Calculated properties

With r2SCAN with HSE06 band edges, we obtain for a silicon-on-beryllium antisite defect in chalcopyrite BeSiAs₂ (I4̄2d, #122) (in the growth regime where the defect forms most readily) (remark: further charges may be stable) an E_form at the VBM (q = +2) of -0.28 eV, an E_form at the VBM (q = +1) of 1.05 eV and an E_form at the VBM (q = 0) of 2.46 eV.
With r2SCAN with HSE06 band edges, we obtain for Li on Ca's site in Ca6GaN5 (P63/mcm) a (0/-) CTL above the VBM of 0.70 eV and a (0/-) CTL below the CBM of 0.93 eV.
Calculations on a gallium self-interstitial in wolframite-type gallium tantalate with r2SCAN with HSE06 band edges (remark: further charges may be stable) yield a (3+/2+) CTL above the VBM of 4.20 eV and a (3+/2+) CTL below the CBM of 0.95 eV.
Calculations on a (001)-oriented surface of ordered MnGa₀.₂₅Al₀.₇₅ (Pmmm, #47) (MnAl termination above MnAl and MnAl and, on the other side, MnGa termination above MnAl) with r²SCAN yield a γ_avg of 1.57 J/m² and an average of the principal surface stresses (mean of both faces, tension positive) of 1.3 N/m.
With r2SCAN+rVV10, we obtain for the (011) surface of CsUZrTe5 (Pmma) (ending in Te over U) a U magnetic moment (topmost sites, within atomic spheres) of 2.39 μB.
With r²SCAN, we obtain for a (011̄)-oriented surface of triclinic potassium gadolinium molybdate (O termination above O and 2 O, from the bulk band edges) an E_vac − E_CBM of 4.1 eV.
With r²SCAN, we obtain for a (010)-oriented surface of Ba₂Ca(HPO₄)₂(H₂PO₄)₂ (P2₁/c, #14) (H termination above O, O, PO and H) an outward shift δz of outer H atoms with respect to mid-slab of -0.52 Å.
With r2SCAN with HSE06 band edges, we obtain for a substitutional magnesium impurity at the copper site in kesterite-type copper zinc germanium sulfide (2c site (0, 0.5, 0.25), most favorable growth conditions for this defect) (remark: further charges may be stable) a defect formation energy at mid-gap of 0.78 eV.